DFT results

Formula	Method	Hirshfeld charge of the iridium atom in the product [e]
the gas-phase oxidative addition IrCp + CH3OH → IrH(CH3O)Cp	ωB97X-D3(BJ)	0.17